Computed values

Q: What does PET-OMAD-S (machine-learned potential) give for monoclinic Ti4MoWAl6 in C2/m, monoclinic?
A: The bulk modulus is 131 GPa.

Task: estimate the HSE06 hybrid DFT result for SrSnWO6 in P312.
Answer: bulk modulus 96 GPa

Q: What does DFT (PBEsol) give for InAl4SbAs4 in Imm2?
A: The bulk modulus is 64 GPa.

Task: estimate the PET-OMAD-S (machine-learned potential) result for cubic Ba2GaVO6 in Fm-3m, cubic.
Answer: bulk modulus 162 GPa

Task: estimate the HSE12 result for tetragonal VMo3 in P4/mmm, tetragonal.
Answer: bulk modulus 279 GPa

Task: estimate the PET-OMat-S (machine-learned potential) result for hexagonal Ba2Mg2Sb2O in P6_3/mmc, hexagonal.
Answer: bulk modulus 39 GPa

Q: What does PET-MAD-S 1.6 (machine-learned potential) give for tetragonal MgCd2WN4 in I-42m, tetragonal?
A: The bulk modulus is 120 GPa.

Q: What does DFT-LDA give for trigonal CdHg2SeTe2 in P3m1, trigonal?
A: The bulk modulus is 48 GPa.